First-principles data

TiNbO4 [Cmmm] | GGA-PBE | DOS within ~0.2 eV of E_F: 0.599 states/eV per atom
TaNbC2 [P-6m2], (11-20) surface, 9.2 Å film | GGA-PBE | DOS within ~0.2 eV of E_F: 0.349 states/eV per atom